H-free a-SiO_xC_y with 9 at.% C (cell composition Si42C10O64), reaction Si-O + NH3 → Si-NH2 + H-O of one molecule with one Si-O bond, at a typical Si–O–Si linkage of 122°, breaking bond 1.61 Å, target Si bonded to 4 O, leaving O to 2 Si by r²SCAN on r²SCAN+rVV10 geometries (remark: not checked against measurements; the glass is a bond-switching model) → energy of the pre-reaction complex relative to the gas-phase molecule and the bare glass -0.15 eV
gas-phase reaction WOF4(NH3) → WOF4 + NH3 by a collision-limit estimate on ωB97M(2)//PBE0-D3(BJ) (remark: not checked against measurements) → log10 of an upper bound on the high-pressure rate constant in s⁻¹ at 200 °C 5.7, log10 of an upper bound on the high-pressure rate constant in s⁻¹ at 300 °C 7.7, log10 of an upper bound on the high-pressure rate constant in s⁻¹ at 400 °C 9.1
initially bare Ag(111), after adsorbing 3.5 I per nm², 0.86 nm² cell by r²SCAN+rVV10 (remark: this method missed its lab check on level shifts) → surface work function 4.95 eV, ΔΦ relative to the unmodified surface 0.45 eV
Co(CO)(NO)(PH3)(g) dissociating to Co(CO)(PH3)(g) and NO(g) by ωB97M-V//ωB97X-D3(BJ) (remark: not checked against measurements; the double hybrid and the other functionals disagree; spin-contaminated) → BDE at 0 K 1.66 eV
Y4Rh9Si5 (space group R-3m), r2SCAN structure by PBEsol + Boltzmann transport with a constant mean free path (remark: the same calculation in r2SCAN missed its lab check; so anisotropic that a polycrystal's value can lie far from the mean) → normal Hall coefficient at 295 K (low field along a, negative for n-type conduction) 4.01 ×10⁻¹⁰ m³/C, initial slope dρ_H/dB of the ordinary Hall resistivity at 295 K for B ∥ c (negative if electron-like) 8.17 ×10⁻¹⁰ m³/C, directional mean of the ordinary Hall coefficient for ωcτ ≪ 1 at 295 K (RH < 0 for electrons) 5.39 ×10⁻¹⁰ m³/C
the gas-phase dissociation SiMe2I → SiMeI + CH3 by ωB97M-V//ωB97X-D3(BJ) (remark: not checked against measurements) → BDE at 0 K 2.32 eV
water-induced Si–Si bond scission in the SiH(SiH3)2-SiH3 cluster model of silicon in aqueous solution, neat H₂O, 3 added explicit H₂O, direct route other than the lowest-lying one located, no intermediate adduct by PBE0-D3(BJ)/SMD//B3LYP-D4 (remark: this method missed its lab check) → free energy of activation ΔG_act (25 °C, max. rise from reactants or any prior minimum) 137.2 kJ/mol
the gas-phase ion-pair formation e⁻ + SiMe3(acac) → SiMe3⁺ + acac⁻ + e⁻, acac: acetylacetonato by B2GP-PLYP-D3(BJ)//ωB97X-D3(BJ) (remark: not checked against measurements) → thermochemical threshold at 0 K 7.63 eV
chlorine-terminated Si(001)-2×1 surface, reaction GeH4(g) + Cl* → GeH3* + HCl(g) (exchange with a surface group; the two bonds swap partners) at a surface Ge atom next to Ge, lateral cell area of 2.36 nm² by HSE06-D3(BJ)//r²SCAN+rVV10 (remark: not checked against measurements; includes a rearrangement after desorption) → energetic span of the reaction path, desorption included (largest rise from any state to a later one) 1.47 eV
the gas-phase dissociation GaBrI⁺ → GaI⁺ + Br by ωB97M-V//ωB97X-D3(BJ) (remark: not checked against measurements) → dissociation energy at 0 K 3.02 eV
clean (111) facet of Cu, reaction [C5H7O2]* + HfCp(NMe2)3 → NMe2* + [C5H7O2]Hf(C5H5)(NMe2)2* (HfCp(NMe2)3 = (cyclopentadienyl)tris(dimethylamido)hafnium) at a full inhibitor layer of acetylacetone (enol) (bound by Hacac → C5H7O2* + ½ H2; 2.7 per nm²), less one molecule per cell,, 1.48 nm² supercell, gas pressure 10 Pa by transition-state theory on rev-vdW-DF2//r²SCAN+rVV10 (remark: not checked against measurements; a product has no bond to the surface, and might desorb; an unconfirmed saddle; the product can fall back, so it assumes a further step that takes 1 s; with estimated vibrations) → base-10 logarithm of the per-site net rate in s⁻¹ at 150 °C, assuming no competing reactions -5.7, base-10 logarithm of the per-site net rate in s⁻¹ at 250 °C, assuming no competing reactions -5.7, base-10 logarithm of the per-site net rate in s⁻¹ at 350 °C, assuming no competing reactions -5.8
the reaction Ru(hfac)2(CO)2* → Ru(hfac)2(CO)* + CO* on Ru(0001), hfac: hexafluoroacetylacetonate by RPBE//rev-vdW-DF2 (remark: the reactant is unbound in this method, so this means little; the top lies below the separated reactants or products) → activation barrier relative to the adsorbed reactant -0.48 eV
2H-MoTe2 (P63/mmc) substitutionally doped with arsenic to 5.4×10²⁰ cm⁻³ (2.08% of the tellurium sites), neutral dopants periodically arranged in the layered bulk, cell fixed to the undoped r2SCAN+rVV10 one, spin-orbit interaction omitted by LAK on r²SCAN+rVV10 geometries (remark: the same calculation in HSE06 missed its lab check; the sampled k-points may miss some valleys) → optical effective mass of the undoped host with the same number of holes in a jellium background 1.18 m₀, unscreened intraband plasma energy ħω_p of the undoped host cell charged with an equal number of holes in jellium 0.794 eV
the reaction Si2* → 2 Si* on Si-terminated tetragonal WSi2(112) by harmonic transition-state theory on rev-vdW-DF2 (remark: this method missed its lab check on barriers; the saddle has no imaginary mode on a rigid slab; the surface itself rearranges) → base-10 logarithm of the per-site reverse rate constant in s⁻¹ at 300 °C and unit coverages 12.0
amorphous Si3N4 with 4.3 NH2 and 4.3 NH per nm², reaction N-H* + Mo(NtBu)2(NMe2)2 → N-Mo(NtBu)2(NMe2)* + HNMe2 (Mo(NtBu)2(NMe2)2 = bis(tert-butylimido)bis(dimethylamido)molybdenum), 2.33 nm² cell by r²SCAN+rVV10 (remark: one patch of a glass that a learned potential made; the slab has a lower form) → q_Bader of the reacting Mo atom at the transition state 2.28 e
atomic Cl adsorbed on hydroxylated bixbyite Y2O3(111), with 3.1 bridging OH per nm², coverage of 0.52 nm⁻² by r²SCAN+rVV10 (remark: the gap nearly closes, so it's sensitive to the cell and method) → adsorbate net charge from Bader analysis -0.83 e, change in vacuum level on adsorption 0.34 eV, size of the Hirshfeld-partitioned spin moment on the adsorbed species 0.00 μB
amorphous Si4O5N2, reaction Si-N + HF → Si-F + H-N of one molecule with one Si-N bond, at one 1.84 Å bond picked for a low product, with the attacked Si bonded to 3 O and 1 N, and the leaving N to 3 Si at angles of 110° and 142° to the bond by transition-state theory on r²SCAN+rVV10 (remark: not checked against measurements; a learned potential made the glass; may be several orders of magnitude too high; rough, as the saddle's unstable mode wasn't resolved; no tunnelling or back reaction) → intrinsic rate constant at 25 °C with the molecule in place at the bond (log10 of the value in s⁻¹) 7.8, log₁₀ of the pseudo-first-order rate constant per bond in s⁻¹, in equilibrium with gas at 1 bar and 25 °C 2.3
tetragonal (P42/nmc) ZrO2 with Si on 6.25% of the cation sites, clamped to the polar phase's (111) plane at 0% biaxial strain, in its own lowest orientation, one quasi-random Zr30Si2O64 cell by LDA (remark: not checked against measurements) → smallest pseudocubic lattice constant 5.013 Å, intermediate-length cell edge in the pseudocubic setting 5.035 Å, longest cell edge in the pseudocubic setting 5.122 Å
AlN(10-10) with 1 ML NH2 atop surface Al and 1 ML H atop surface N (one per site), band of the rock of NH2 bonded to Al (2 modes per cell) at the reacting site before the step N-H* + SiMe3(NMe2) → N-SiMe3* + HNMe2, A_cell = 0.9 nm² by GGA-PBEsol (remark: not checked against measurements; less sure, as it couples to atoms that were held; rough, from few k-points) → per-cell infrared absorption intensity summed over x and y in the surface plane 290 km/mol
HfO2 (space group Pca21), N on O's site, charge 0, spin 1/2, on the O site with 3 Hf at a mean 2.10 Å, about C1 symmetry, nucleus: Hf with 6 O at 2.04 to 2.27 Å and 1 N at 2.18 Å, 2.18 Å from the atom with the most spin by DD-PBE0 on HSE06 geometries (remark: the electron may be partly the host's own) → Voronoi spin population of the atom -0.005 electrons
gaseous InMe, name: methylindium by PBE0-D3(BJ)//ωB97X-D3(BJ) (remark: not checked against measurements; more diffuse functions might bind the anion more) → AEA 0.22 eV, vertical detachment energy of the anion 0.20 eV
an isolated pair of neutral Ca and Cd atoms, lowest electronic state found, head-on collision, by centre-of-mass energy by scalar-relativistic MP2 (remark: not checked against measurements) → turning-point distance for a collision energy of 1000 eV 0.597 Å, turning-point distance for a collision energy of 3000 eV 0.406 Å
the gas-phase ligand exchange Ru(CH3)Cp(CO)2 + SiH2Cl2 → RuCpCl(CO)2 + SiH2ClCH3 by r²SCAN-D4//ωB97X-D3(BJ) (remark: not checked against measurements) → enthalpy change from reactants to products at 298 K -5.5 kJ/mol
gas-phase reaction AlCl2(NHEt) → AlCl2 + NHEt by a collision-limit estimate on ωB97M(2)//PBE0-D3(BJ) (remark: not checked against measurements) → log10 of an upper bound on the high-pressure rate constant in s⁻¹ at 200 °C -27.3, log10 of an upper bound on the high-pressure rate constant in s⁻¹ at 300 °C -19.2, log10 of an upper bound on the high-pressure rate constant in s⁻¹ at 400 °C -13.5